Simulation summary

Formula & Symmetry & Method & Result \\
\hline
Mg$_{5}$ZrPd$_{6}$ & #71 & DFT-r2SCAN & Zr 4d PDOS per atom integrated over occupied states 3.0; normalized first moment of the occupied Zr 4d projected density of states about E$_{F}$ -3.02 eV; Pd 4d PDOS per atom integrated over occupied states 9.5; normalized first moment of the occupied Pd 4d projected density of states about E$_{F}$ -3.42 eV \\
Hf$_{3}$Pd$_{3}$Sb$_{4}$ & #220 & DFT-r2SCAN & Sb 5p PDOS per atom integrated over occupied states 3.6; occupied Sb 5p band centre relative to the VBM -3.14 eV \\
BiSc$_{3}$N$_{2}$ & #194 & DFT-r2SCAN & Bi 6s PDOS per atom integrated over occupied states 1.7; normalized first moment of the occupied Bi 6s projected density of states about E$_{F}$ -11.95 eV; Bi 6p PDOS per atom integrated over occupied states 3.4; normalized first moment of the occupied Bi 6p projected density of states about E$_{F}$ -3.74 eV; Sc 3d PDOS per atom integrated over occupied states 1.6; normalized first moment of the occupied Sc 3d projected density of states about E$_{F}$ -3.26 eV \\
Sc$_{3}$As$_{2}$Se & #71 & DFT-r2SCAN & Se 4p PDOS per atom integrated over occupied states 4.8; normalized first moment of the occupied Se 4p projected density of states about E$_{F}$ -4.83 eV \\
LiBC2O4F2 & Cmcm & DFT-r2SCAN & B 2p PDOS per atom integrated over occupied states 0.9; occupied B 2p band centre relative to the VBM -6.58 eV; C 2p PDOS per atom integrated over occupied states 1.9; occupied C 2p band centre relative to the VBM -6.23 eV; O 2p PDOS per atom integrated over occupied states 4.7; occupied O 2p band centre relative to the VBM -3.36 eV \\
BaIrAs2 & Cmcm & DFT-r2SCAN & As 4p PDOS per atom integrated over occupied states 3.8; normalized first moment of the occupied As 4p projected density of states about E$_{F}$ -3.42 eV \\
LiTlTcCl$_{6}$ & #163 & r2SCAN+rVV10 & Tl 6s PDOS per atom integrated over occupied states 2.0; occupied Tl 6s band centre relative to the VBM -2.99 eV; Tl 6p PDOS per atom integrated over occupied states 0.7; Tc 4d PDOS per atom integrated over occupied states 5.1; occupied Tc 4d band centre relative to the VBM -2.97 eV; Cl 3p PDOS per atom integrated over occupied states 5.4 \\
La3Ga4Al7 & C2/m & DFT-r2SCAN & La 5d PDOS per atom integrated over occupied states 2.4; normalized first moment of the occupied La 5d projected density of states about E$_{F}$ -2.55 eV; La 4f PDOS per atom integrated over occupied states 0.2; normalized first moment of the occupied La 4f projected density of states about E$_{F}$ -1.67 eV; Ga 4s PDOS per atom integrated over occupied states 1.0; normalized first moment of the occupied Ga 4s projected density of states about E$_{F}$ -6.95 eV \\
quaternary Heusler MnFeCoSi & - & DFT-r2SCAN & Mn 3d PDOS per atom integrated over occupied states 6.0; normalized first moment of the occupied Mn 3d projected density of states about E$_{F}$ -2.16 eV; Fe 3d PDOS per atom integrated over occupied states 6.8; normalized first moment of the occupied Fe 3d projected density of states about E$_{F}$ -2.73 eV; Co 3d PDOS per atom integrated over occupied states 7.9; normalized first moment of the occupied Co 3d projected density of states about E$_{F}$ -2.60 eV \\
Mg$_{2}$FeGa$_{3}$ & #63 & DFT-r2SCAN & Fe 3d PDOS per atom integrated over occupied states 6.9; normalized first moment of the occupied Fe 3d projected density of states about E$_{F}$ -2.49 eV; Ga 4s PDOS per atom integrated over occupied states 1.2; normalized first moment of the occupied Ga 4s projected density of states about E$_{F}$ -6.84 eV; Ga 4p PDOS per atom integrated over occupied states 2.8; normalized first moment of the occupied Ga 4p projected density of states about E$_{F}$ -3.84 eV \\
C$_{8}$H$_{4}$BrNO$_{3}$ & #33 & r2SCAN+rVV10 & C 2p PDOS per atom integrated over occupied states 2.4; occupied C 2p band centre relative to the VBM -5.33 eV; H 1s PDOS per atom integrated over occupied states 0.6; occupied H 1s band centre relative to the VBM -6.37 eV; O 2p PDOS per atom integrated over occupied states 4.3; occupied O 2p band centre relative to the VBM -3.93 eV \\
Dy$_{3}$Ag$_{4}$Sn$_{4}$ & #71 & DFT-r2SCAN & Sn 5p PDOS per atom integrated over occupied states 3.2; normalized first moment of the occupied Sn 5p projected density of states about E$_{F}$ -2.72 eV \\
RuPdAs & F-43m & DFT-r2SCAN & Ru 4d PDOS per atom integrated over occupied states 7.4; normalized first moment of the occupied Ru 4d projected density of states about E$_{F}$ -2.13 eV; Pd 4d PDOS per atom integrated over occupied states 9.1; normalized first moment of the occupied Pd 4d projected density of states about E$_{F}$ -3.71 eV; As 4s PDOS per atom integrated over occupied states 1.5; normalized first moment of the occupied As 4s projected density of states about E$_{F}$ -12.65 eV \\
CrTa3S6 & P6322 & DFT-r2SCAN & Cr 3d PDOS per atom integrated over occupied states 4.8; normalized first moment of the occupied Cr 3d projected density of states about E$_{F}$ -3.18 eV; Ta 5d PDOS per atom integrated over occupied states 4.0; S 3p PDOS per atom integrated over occupied states 4.5; normalized first moment of the occupied S 3p projected density of states about E$_{F}$ -4.67 eV \\
Bi$_{2}$CoPd$_{3}$O$_{8}$ & #2 & r2SCAN+U & Pd 4d PDOS per atom integrated over occupied states 8.4; normalized first moment of the occupied Pd 4d projected density of states about E$_{F}$ -2.91 eV; O 2p PDOS per atom integrated over occupied states 4.9; normalized first moment of the occupied O 2p projected density of states about E$_{F}$ -3.85 eV \\
K$_{2}$GeTe$_{5}$ & #140 & r2SCAN+rVV10 & K 3p PDOS per atom integrated over occupied states 6.0; occupied K 3p band centre relative to the VBM -14.30 eV; Ge 4s PDOS per atom integrated over occupied states 1.4; occupied Ge 4s band centre relative to the VBM -9.30 eV; Ge 4p PDOS per atom integrated over occupied states 2.4; Te 5s PDOS per atom integrated over occupied states 1.9 \\
RaPuCl$_{6}$ & #148 & r2SCAN+U & Pu 6d PDOS per atom integrated over occupied states 2.2; Pu 5f PDOS per atom integrated over occupied states 4.8; occupied Pu 5f band centre relative to the VBM -1.46 eV; Cl 3p PDOS per atom integrated over occupied states 5.4; occupied Cl 3p band centre relative to the VBM -1.28 eV \\
Ba$_{2}$Ta$_{2}$O$_{7}$ & #63 & DFT-r2SCAN & Ba 5p PDOS per atom integrated over occupied states 5.9; occupied Ba 5p band centre relative to the VBM -9.98 eV; Ta 5d PDOS per atom integrated over occupied states 2.4; occupied Ta 5d band centre relative to the VBM -3.33 eV; O 2p PDOS per atom integrated over occupied states 5.0; occupied O 2p band centre relative to the VBM -2.03 eV \\
Ho$_{4}$NiGa$_{12}$ & #229 & DFT-r2SCAN & Ga 4p PDOS per atom integrated over occupied states 2.0; normalized first moment of the occupied Ga 4p projected density of states about E$_{F}$ -3.56 eV \\
Ba3Ni2Sn7 & Cmmm & DFT-r2SCAN & Ba 5p PDOS per atom integrated over occupied states 6.0; normalized first moment of the occupied Ba 5p projected density of states about E$_{F}$ -13.39 eV; Ni 3d PDOS per atom integrated over occupied states 8.9; normalized first moment of the occupied Ni 3d projected density of states about E$_{F}$ -1.68 eV; Sn 5s PDOS per atom integrated over occupied states 1.6; normalized first moment of the occupied Sn 5s projected density of states about E$_{F}$ -7.01 eV \\
La6Ge2Sb3Te & C2/m & r2SCAN+rVV10 & La 5d PDOS per atom integrated over occupied states 2.0; La 4f PDOS per atom integrated over occupied states 0.1; normalized first moment of the occupied La 4f projected density of states about E$_{F}$ -1.00 eV; Ge 4s PDOS per atom integrated over occupied states 1.5; normalized first moment of the occupied Ge 4s projected density of states about E$_{F}$ -6.98 eV; Ge 4p PDOS per atom integrated over occupied states 3.1 \\
SrCa$_{3}$Pd & #31 & r2SCAN+rVV10 & Pd 4d PDOS per atom integrated over occupied states 9.7; normalized first moment of the occupied Pd 4d projected density of states about E$_{F}$ -3.28 eV \\
C$_{20}$H$_{24}$As$_{2}$Cl$_{2}$O$_{4}$S$_{4}$ & #2 & r2SCAN+rVV10 & C 2p PDOS per atom integrated over occupied states 2.7; occupied C 2p band centre relative to the VBM -5.60 eV; H 1s PDOS per atom integrated over occupied states 0.6; occupied H 1s band centre relative to the VBM -5.81 eV; As 4s PDOS per atom integrated over occupied states 1.8; occupied As 4s band centre relative to the VBM -10.43 eV \\
YNiCuIn & #216 & DFT-r2SCAN & In 5s PDOS per atom integrated over occupied states 1.2; normalized first moment of the occupied In 5s projected density of states about E$_{F}$ -6.21 eV; In 5p PDOS per atom integrated over occupied states 2.6; normalized first moment of the occupied In 5p projected density of states about E$_{F}$ -2.66 eV \\